Experiment gives undoped CdSe (zincblende, F-43m) a band gap of 1.7 eV (300 K). Calculations on a Hg-for-Cd substitution in sphalerite-type cadmium(II) selenide (site fraction 1/16) with HSE06 hybrid DFT yield a calculated width of the largest electronic gap close to EF of 1.387 eV and a calculated energy of the lowest unoccupied state relative to the highest occupied state of 1.387 eV.